Rb2NaTlF6 (space group Fm-3m) by DFT-r2SCAN -> frequency of the lowest-lying optical mode -33 1/cm
MgBe2N2 (space group P-3m1) by DFT-r2SCAN -> formation energy from the elements -1.21 eV atom⁻¹
orthorhombic BaBi2O4 (space group Cmme, no. 67) by DFT-r2SCAN -> formation energy from the elements -1.78 eV atom⁻¹
rhombohedral AgS2Sc (space group R-3m, no. 166) by DFT-HSE06 -> computed minimum direct band gap 2.89 eV
orthorhombic Al4BaTe7 (space group Pmn21, no. 31) by DFT-r2SCAN -> density ρ 4.55 g/cm^3, formation energy ΔEcp relative to the most competing phases 38 meV per atom, cohesive energy 3.52 eV atom⁻¹
triclinic Br4Cl2Ge3 (space group P-1, no. 2) by DFT-r2SCAN -> optical dielectric constant 4.67
cubic C3O9Sr2Tl2 (space group I213, no. 199) by DFT-r2SCAN -> cell volume per atom 14.8 Å3/atom
orthorhombic BaCu2Ge2O7 (space group Pnma, no. 62) by a learned potential, quasi-harmonic to first order, on a structure that the potential relaxed and DFT didn't -> αc (300 K, MLIP) 10.2 ppm/K
rhombohedral HgS4Ta2 (space group R-3m, no. 166) by DFT-r2SCAN -> formation energy from the elements -1.02 eV atom⁻¹
orthorhombic ClScTe (space group Cccm, no. 66) by DFT-HSE06 -> computed bandgap energy 1.38 eV
RaHfS3 (space group I4/mcm) by r2SCAN+rVV10 -> static relative permittivity 53.3
rhombohedral AgF6Rb2Sc (space group R-3, no. 148) by r2SCAN+rVV10 -> net magnetization 0.00 μB per atom
Mg3In2As4 (space group P-43m) by rev-vdW-DF2 -> computed bandgap energy 0.00 eV
trigonal AsKSc2Te2 (space group P-3m1, no. 164) by DFT-r2SCAN -> net magnetization 0.00 μB per atom
tetragonal BaInSn3 (space group I4mm, no. 107) by anisotropic Eliashberg theory in PBEsol -> superconducting transition temperature from anisotropic Eliashberg theory 1.6 K
rhombohedral BaO8P2Sn (space group R-3, no. 148) by DFT-r2SCAN -> maximum phonon frequency ω_max at the Gamma point (no NAC) 1174 1/cm, position of the strongest Raman peak between 120 and 400 cm⁻¹ 376 1/cm, Raman scattering efficiency of the strongest peak in the 120–400 cm⁻¹ range 163.0 10⁻⁹ per cm and steradian, differential Raman cross-section per unit volume summed over all non-LO lines between 120 and 400 cm⁻¹ 204.6 10⁻⁹ per cm and steradian, area of the most intense Raman band in the 120–400 cm⁻¹ range as a percentage of the full-spectrum area 58 %